{"formula": "silicon (Si)", "sg": "Fd-3m", "case": "Si-site Ga impurity at the Frank partial bounding an extrinsic stacking fault, Burgers vector 1/3⟨111⟩, line along ⟨110⟩, fault plane (111), core structure: 5/7 ring, with every atom fourfold, one defect per 15.4 Å of line", "xc": "dielectric-dependent r2SCAN hybrid on r2SCAN geometries", "remark": "the same calculation in r2SCAN missed its lab check", "dislocation binding energy of the defect with charge -1, positive if attractive [eV]": 0.50}